First-principles data

Calculations on NbTaLi8K2O10 in P1, No. 1 with PW91 (remark: doubtful: it includes the strain energy of another functional's geometry) yield a formation energy of -2.29 eV per atom. With GGA-PBEsol, we obtain for AlTi3O6 in R3, No. 146 a formation energy of -2.96 eV per atom. With GGA-PBE, we obtain for TiZrPbSrO6 in Pm, No. 6 a formation energy of -2.81 eV per atom. Calculations on In4AlAs2P2Sb in C2 with SCAN (remark: doubtful: it includes the strain energy of another functional's geometry) yield a formation energy of -0.35 eV per atom. Calculations on Hg4Se3S in P-43m, No. 215 with AM05 yield a formation energy of -0.28 eV per atom. With PET-OMAD-S (machine-learned potential), we obtain for GaAlIn3Sc2YN8 in Cm, No. 8 a formation energy of -0.80 eV per atom. Calculations on a two-dimensional crystal of Ga3In3S3TeSe2 with GGA-PBE (remark: doubtful: it includes the strain energy of another functional's geometry) yield a formation energy of -0.50 eV per atom. Calculations on Al2Mg3Si3N8 in Pm, No. 6 with GGA-PBEsol yield a formation energy of -1.22 eV per atom. With GGA-PBEsol, we obtain for CdPbCs2Cl6 in P4/mmm, No. 123 a formation energy of -1.52 eV per atom. Calculations on Al3InP4 in P-43m with WC yield a formation energy of -0.49 eV per atom. Calculations on Cu3TaSe2S2 in Cmm2 with LDA (remark: doubtful: it includes the strain energy of another functional's geometry) yield a formation energy of -0.54 eV per atom. With r²SCAN, we obtain for FeSb2 in Pnnm, No. 58 (remark: doubtful: it includes the strain energy of another functional's geometry) a formation energy of 0.13 eV per atom. When it is measured, the formation enthalpy is -15.1 kJ/mol (298 K).